Task: estimate the r2SCAN+rVV10//rev-vdW-DF2 result for the decomposition of surface-bound CH3NC(CH3)NCH to surface-bound CH3NC(CH3)NC and hydrogen adatom on Ru(0001) (remark: not checked against measurements).
Answer: ΔE_r (each adsorbed species calculated separately) -0.23 eV

Q: What does r2SCAN+rVV10 give for the reaction F* + H* → HF (ligand's removal by adsorbed hydrogen; following HF → F* + H*) on adsorbate-free Mo(110) (surface supercell of 1.12 nm²) (remark: not checked against measurements)?
A: The reaction energy to the separated products is 2.30 eV, the reaction energy to the adsorbed products, before desorption is 1.89 eV and the E_des of the gaseous product is 0.41 eV.

Task: estimate the HSE06-D3(BJ)//r2SCAN+rVV10 result for the reaction BuPO3H2 → PC4H10O3* + H* (BuPO3H2 = butylphosphonic acid) on amorphous Ta2O5 with 4.7 OH/nm² (supercell area of 1.27 nm²) (remark: not checked against measurements; one patch of a glass that a learned potential made; the slab has a lower form).
Answer: adsorbed-product state energy with respect to the isolated reactants (with annealing of the surface) -2.67 eV

Task: estimate the rev-vdW-DF2 result for the decomposition of surface-bound CH4 to surface-bound CH3 and hydrogen adatom on Co(0001) (remark: not checked against measurements).
Answer: ΔE_r (each adsorbed species calculated separately) -0.22 eV

Task: estimate the r2SCAN+rVV10 result for the etch step (*Si)GeH2F → *SiH + GeHF(g) (GeHF leaving) on Si(111) with one H on each top Si atom (cell area 1.15 nm²) (remark: this method missed its lab check on desorption; other bonds change too).
Answer: reaction energy to the separated products 1.65 eV

Q: What does r2SCAN+rVV10//rev-vdW-DF2 give for the reaction Al(EtCp)(CH3)* → Al(CH3)* + (EtCp)* on Al/Ir-terminated IrAl(110) (remark: this method puts whole depositions too far uphill)?
A: The ΔE_r (each adsorbed species calculated separately) is 0.15 eV.

Task: estimate the r2SCAN+rVV10 result for the reaction O-H* + Hf(NMe2)4 → O-Hf(NMe2)3* + HNMe2 (Hf(NMe2)4 = tetrakis(dimethylamido)hafnium) at a full inhibitor layer of aniline (bound by aniline + OH* → C6H6N* + H2O; 2.7 per nm²) on amorphous TiO2 with 4.1 OH/nm² (supercell area of 1.46 nm²) (remark: not checked against measurements; a surface atom is drawn up, over an unknown barrier; one patch of a glass that a learned potential made).
Answer: ΔE, separated reactants → adsorbed products -2.22 eV and overall energy change of reaction from isolated reactants to isolated products -0.66 eV

Q: What does HSE06-D3(BJ)//r2SCAN+rVV10 give for the reaction Al (second layer) + Si (top layer) → Al (top layer) + Si (second layer) (direct exchange between the top two layers; the two bonded atoms swap places directly, with no adatom or vacancy to help) on clean Si(001)-2×1, strained by −1.5% in its plane (2.29 nm² cell) (remark: not checked against measurements; its electronic state is in doubt; the reference surface relaxed to a lower form)?
A: The reaction energy is -0.44 eV and the reaction energy to the product, at the best site found is -0.60 eV.

Q: What does ωB97M-V//r2SCAN+rVV10 give for the reaction O-H* + Ru(dmpd)2 → O-Ru(dmpd)* + Hdmpd (Ru(dmpd)2 = bis(2,4-dimethylpentadienyl)ruthenium) on SiOCH, modeled as methylated amorphous SiO2 with 2.8 Si-CH3 and 1.4 OH per nm² (supercell area of 1.45 nm²) (remark: not checked against measurements; one patch of a glass that a learned potential made; the slab may have a lower form)?
A: The ΔE, separated reactants → adsorbed products is -0.57 eV, the overall energy change of reaction from isolated reactants to isolated products is 0.95 eV and the product desorption energy is 1.52 eV.

Task: estimate the rev-vdW-DF2 result for the reaction Ir(cyclo[CH2CHCHCHCHCH])(MeCp)* → Ir(MeCp)* + cyclo[CH2CHCHCHCHCH]* on Ir(211) (remark: this method puts whole depositions too far uphill; a pose with a barely broken bond is lower).
Answer: ΔE_r (each adsorbed species calculated separately) -0.73 eV

Task: estimate the r2SCAN+rVV10 result for the reaction nPrCOOH → C4H7O2* + H* (by O-H scission; nPrCOOH = butanoic acid) on clean copper (111) surface (supercell area of 0.88 nm²) (remark: not checked against measurements).
Answer: adsorbed-product state energy with respect to the isolated reactants (with annealing of the surface) -1.30 eV

Task: estimate the ωB97M-V//r2SCAN+rVV10 result for the reaction Mo(cht)(CO)3 → Mo(cht)(CO)2* + CO (Mo(cht)(CO)3 = tricarbonyl(cycloheptatriene)molybdenum) on amorphous Al2O3 with 7.2 OH per nm² (1.11 nm² cell) (remark: not checked against measurements; one patch of a glass that a learned potential made; the slab has a lower form).
Answer: ΔE, separated reactants → adsorbed products -0.57 eV, overall energy change of reaction from isolated reactants to isolated products -0.29 eV and product desorption energy 0.28 eV

Q: What does r2SCAN+rVV10 give for the reaction SiHCl3 → SiHCl2* + Cl* on bare (100)-oriented Ge surface reconstructed into a p(2×2) pattern of tilted dimers (supercell area of 1.28 nm²) (remark: not checked against measurements)?
A: The ΔE, separated reactants → adsorbed products is -1.64 eV.

Q: What does r2SCAN+rVV10 give for the reaction PhCOOH → C7H5O2* + H* (by O-H scission; PhCOOH = benzoic acid) on clean tungsten (110) surface (supercell area of 1.13 nm²) (remark: not checked against measurements)?
A: The adsorbed-product state energy with respect to the isolated reactants (with annealing of the surface) is -5.74 eV.

Q: What does r2SCAN+rVV10 give for the reaction OH* + aniline → NHPh* + H2O on TiN(111) terminated by a full O overlayer where the next N plane would sit, with one H per three O (supercell area of 0.93 nm²) (remark: not checked against measurements)?
A: The ΔE, separated reactants → adsorbed products is 0.59 eV, the overall energy change of reaction from isolated reactants to isolated products is 1.29 eV and the product desorption energy is 0.70 eV.

Task: estimate the optB88-vdW//rev-vdW-DF2 result for the reaction cyclo[C(CHCH2)CHCHCHCH]* + O* → cyclo[C(CHCH)CHCHCHCH]* + OH* on Rh(111) (remark: not checked against measurements).
Answer: ΔE_r (each adsorbed species calculated separately) 0.36 eV